We ran GGA-PBE on a (100) slab of ordered Cd$_{0.2}$Zn$_{0.8}$S$_{0.2}$Se$_{0.8}$ (#44) (d$_{slab}$ = 4.1 Å) and found that its mean NN distance is 2.378 angstrom, its film thickness t from the outermost nuclear positions is 2.908 angstrom and its minimum interatomic distance is 2.302 angstrom.
When a two-dimensional structure of black As (3L) is calculated with PBE+D3(BJ), the mean NN distance is 2.484 angstrom, the vertical distance between the top and bottom atoms is 13.25 angstrom and the mean layer spacing is 5.410 angstrom.
We ran PBE+D3(BJ) on a two-dimensional structure of BiSbSeTe$_{2}$ (#160) (2L) and found that its mean NN distance is 3.008 angstrom, its vertical distance between the top and bottom atoms is 17.05 angstrom and its mean layer spacing is 9.893 angstrom.
We ran GGA-PBE on a (110) slab of body-centered cubic Mo (d$_{slab}$ = 15.7 Å) and found that its mean NN distance is 2.686 angstrom, its film thickness t from the outermost nuclear positions is 13.23 angstrom and its minimum interatomic distance is 2.649 angstrom.
When a (10$\bar{1}$0) slab of Al$_{6}$C$_{3}$SeS$_{2}$ (#157) (d$_{slab}$ = 5.2 Å) is calculated with GGA-PBEsol, the mean NN distance is 2.006 angstrom, the film thickness t from the outermost nuclear positions is 3.834 angstrom and the minimum interatomic distance is 1.847 angstrom.
We ran r²SCAN on a (110) slab of chalcopyrite TlCuSe$_{2}$ (d$_{slab}$ = 8.3 Å) and found that its mean NN distance is 2.425 angstrom, its film thickness t from the outermost nuclear positions is 6.590 angstrom and its minimum interatomic distance is 2.305 angstrom.
When a (110) slab of CoFe$_{4}$ (#87) (d$_{slab}$ = 13.3 Å) is calculated with GGA-PBEsol, the mean NN distance is 2.406 angstrom, the film thickness t from the outermost nuclear positions is 12.28 angstrom and the minimum interatomic distance is 2.351 angstrom.
We ran GGA-PBE on the (11-20) surface of Y2C electride (R-3m) (9.0 Å film) and found that its mean NN distance is 2.342 angstrom, its film thickness t from the outermost nuclear positions is 7.141 angstrom and its minimum interatomic distance is 2.288 angstrom.
When a (11$\bar{2}$0) slab of Hg$_{2}$CdTe$_{3}$ (#156) (d$_{slab}$ = 6.9 Å) is calculated with r²SCAN, the mean NN distance is 2.794 angstrom, the film thickness t from the outermost nuclear positions is 5.058 angstrom and the minimum interatomic distance is 2.780 angstrom.
We ran GGA-PBEsol on a (010) slab of ordered Co$_{2}$Si$_{0.5}$Ge$_{0.5}$ (#11) (d$_{slab}$ = 5.6 Å) and found that its mean NN distance is 2.333 angstrom, its film thickness t from the outermost nuclear positions is 4.183 angstrom and its minimum interatomic distance is 2.258 angstrom.
When a (11$\bar{2}$0) slab of Al$_{2}$CuNiPt (#156) (d$_{slab}$ = 8.1 Å) is calculated with GGA-PBEsol, the mean NN distance is 2.430 angstrom, the film thickness t from the outermost nuclear positions is 6.207 angstrom and the minimum interatomic distance is 2.369 angstrom.
We ran r²SCAN on a (10$\bar{1}$0) slab of GaPtY (#189) (d$_{slab}$ = 18.9 Å) and found that its mean NN distance is 2.739 angstrom, its film thickness t from the outermost nuclear positions is 17.52 angstrom and its minimum interatomic distance is 2.621 angstrom.
When the (11-20) surface of PtSeTe (P3m1) (3.9 Å film) is calculated with GGA-PBE, the mean NN distance is 2.523 angstrom, the film thickness t from the outermost nuclear positions is 2.409 angstrom and the minimum interatomic distance is 2.517 angstrom.
When a (110) slab of ordered Hf$_{0.5}$Ti$_{0.5}$N (#123) (d$_{slab}$ = 6.5 Å) is calculated with LDA, the mean NN distance is 2.107 angstrom, the film thickness t from the outermost nuclear positions is 4.487 angstrom and the minimum interatomic distance is 1.985 angstrom.
When a (001) slab of PtZn (#198) (d$_{slab}$ = 7.3 Å) is calculated with GGA-PBEsol, the mean NN distance is 2.535 angstrom, the film thickness t from the outermost nuclear positions is 5.645 angstrom and the minimum interatomic distance is 2.485 angstrom.
When a 2D sheet of GeBiSbTe4 (No. 160) (layer count 2) is calculated with r2SCAN+rVV10, the mean NN distance is 2.983 angstrom, the vertical distance between the top and bottom atoms is 25.34 angstrom and the mean layer spacing is 14.20 angstrom.
When a (0001) slab of hexagonal K$_{3}$Sb (d$_{slab}$ = 10.7 Å) is calculated with GGA-PBEsol, the mean NN distance is 3.526 angstrom, the film thickness t from the outermost nuclear positions is 8.842 angstrom and the minimum interatomic distance is 3.477 angstrom.
When a (100) slab of AlCuNi (#107) (d$_{slab}$ = 7.3 Å) is calculated with GGA-PBEsol, the mean NN distance is 2.426 angstrom, the film thickness t from the outermost nuclear positions is 5.980 angstrom and the minimum interatomic distance is 2.398 angstrom.
When a (11$\bar{2}$0) slab of ordered Cd$_{0.5}$Hg$_{0.5}$S$_{0.5}$Te$_{0.5}$ (#156) (d$_{slab}$ = 8.9 Å) is calculated with GGA-PBE, the mean NN distance is 2.592 angstrom, the film thickness t from the outermost nuclear positions is 7.585 angstrom and the minimum interatomic distance is 2.490 angstrom.
When a sheet of GeP (C2/m) (2 layers) is calculated with PBE+D3(BJ), the mean NN distance is 2.360 angstrom, the vertical distance between the top and bottom atoms is 10.96 angstrom and the mean layer spacing is 6.029 angstrom.
When a (010) slab of Nb$_{5}$TaP$_{6}$ (#44) (d$_{slab}$ = 5.0 Å) is calculated with GGA-PBE, the mean NN distance is 2.458 angstrom, the film thickness t from the outermost nuclear positions is 3.351 angstrom and the minimum interatomic distance is 2.389 angstrom.
When a two-dimensional structure of orthorhombic GeSe (1L) is calculated with rev-vdW-DF2, the mean NN distance is 2.539 angstrom, the vertical distance between the top and bottom atoms is 2.604 angstrom, the a is 3.958 angstrom and the b-axis length is 4.231 angstrom.
We ran GGA-PBEsol on a (110) slab of Zn$_{2}$SiO$_{4}$-II (d$_{slab}$ = 9.9 Å) and found that its mean NN distance is 1.708 angstrom, its film thickness t from the outermost nuclear positions is 9.514 angstrom and its minimum interatomic distance is 1.594 angstrom.
We ran GGA-PBEsol on a (010) slab of NiPdCoFe$_{3}$ (#38) (d$_{slab}$ = 3.6 Å) and found that its mean NN distance is 2.394 angstrom, its film thickness t from the outermost nuclear positions is 2.683 angstrom and its minimum interatomic distance is 2.325 angstrom.
We ran GGA-PBEsol on a (0001) slab of Ga$_{3}$NO$_{3}$ (#176) (d$_{slab}$ = 6.2 Å) and found that its mean NN distance is 1.800 angstrom, its film thickness t from the outermost nuclear positions is 5.549 angstrom and its minimum interatomic distance is 1.759 angstrom.
When a (0001) slab of rhombohedral Bi (d$_{slab}$ = 11.6 Å) is calculated with r²SCAN, the mean NN distance is 3.074 angstrom, the film thickness t from the outermost nuclear positions is 10.01 angstrom and the minimum interatomic distance is 3.071 angstrom.
We ran GGA-PBEsol on a (010) slab of ordered Mg$_{0.8}$Zn$_{0.2}$O (#71) (d$_{slab}$ = 6.3 Å) and found that its mean NN distance is 2.097 angstrom, its film thickness t from the outermost nuclear positions is 4.295 angstrom and its minimum interatomic distance is 2.069 angstrom.
When a (11$\bar{2}$0) slab of MoCrCN (#156) (d$_{slab}$ = 7.0 Å) is calculated with GGA-PBE (remark: doubtful), the mean NN distance is 1.958 angstrom, the film thickness t from the outermost nuclear positions is 5.557 angstrom and the minimum interatomic distance is 1.872 angstrom.
We ran GGA-PBEsol on the (010) surface of Pb3HgSeTe3 (Amm2) (18.2 Å film) and found that its mean NN distance is 2.867 angstrom, its film thickness t from the outermost nuclear positions is 17.50 angstrom and its minimum interatomic distance is 2.778 angstrom.
When a two-dimensional structure of GeTe (#72) (2L) is calculated with rev-vdW-DF2, the mean NN distance is 2.781 angstrom, the vertical distance between the top and bottom atoms is 10.24 angstrom and the mean layer spacing is 6.774 angstrom.
We ran GGA-PBEsol on a (010) slab of ordered W$_{0.5}$Mo$_{0.5}$ (#74) (d$_{slab}$ = 6.7 Å) and found that its mean NN distance is 2.658 angstrom, its film thickness t from the outermost nuclear positions is 4.302 angstrom and its minimum interatomic distance is 2.654 angstrom.
When a two-dimensional structure of InScSe$_{3}$ (#156) (1L) is calculated with r2SCAN+D3(BJ), the mean NN distance is 2.577 angstrom, the vertical distance between the top and bottom atoms is 6.641 angstrom and the a is 3.990 angstrom.